- ReOs (Pmma), (311) facet: DFT-r2SCAN surface energy 3.75 J/m²
- GeSiS4 (I-4), point defect N_i: DFT-r2SCAN volume that one added N atom takes up 19.9 Å³, change of the cell's net moment with one N atom added 1 μB
- RbNd2AgS4 (Cmcm): r2SCAN+rVV10, without spin-orbit coupling, at 300 K density-of-states mass of the electrons 1.18 mₑ, density-of-states mass of the holes 1.09 mₑ
- ZnTiTa2O8 (P2): DFT-HSE06 computed least direct gap 4.56 eV
- Sr2Hf3O8 (C2/m): B3LYP computed band gap 6.17 eV
- LaCoGeN (P4/nmm), (001) facet: PET-MAD, on structures that it relaxed and DFT didn't (remark: on the La side of (001), next to La and N) barrier to splitting gaseous H2 by a learned potential, which relaxed the structures 0.194 eV, transition-state energy for splitting H2 by a learned potential, which relaxed the structures 0.19 eV, energy of H2's fragments side by side by a learned potential, which relaxed the structures -0.77 eV
- Ag16GeSi7S24 (P1): r2SCANh computed band gap 2.41 eV
- Hf3Co2Si3 (Cmcm), (130) facet: DFT-r2SCAN surface energy 2.09 J/m²
- AgZnGaSe3 (I-42d), (106) facet: r2SCAN+rVV10 surface energy 0.54 J/m²
- K2Cu(C2H3O2N3)2·4H2O (P21/c): DFT-HSE06 computed band gap 4.25 eV
- perovskite SrVO3, (211) facet: DFT-r2SCAN surface energy 1.02 J/m²
- PrCoAl4 (Pmma): DFT-r2SCAN (remark: 4f moments left out) net magnetic moment 0.00 μB per atom
- InGa3O6 (Cm): DFT-r2SCAN electronic permittivity by r2SCAN 3.88
- PtIn12V3O28 (P1): DFT-r2SCAN largest atomic moment 0.27 μB, magnetisation 0.00 T, lead of parallel spins over the best other order -3 meV per magnetic atom
- KMg3Ga8 (P3m1), spin-paired calculation: DFT-r2SCAN density 4.13 g/cm³, cohesive energy 2.45 eV/atom, states at Fermi level 0.286 per eV per atom
- BePbP2 (I-42d): r2SCAN+rVV10 volume 20.7 Å³ per atom